HSE06 predicts that Ag on W's site in 2H-WSe2 (P63/mmc) has a r_min(Ag–Se), charge state q = +1 of 2.60 Å, an off-centre displacement of the Ag atom at charge +1 of 0.29 Å, a r_min(Ag–Se), charge state q = 0 of 2.55 Å, an off-centre displacement of the Ag atom at charge 0 of 0.45 Å, a r_min(Ag–Se), charge state q = -1 of 2.59 Å and an off-centre displacement of the Ag atom at charge -1 of 0.40 Å.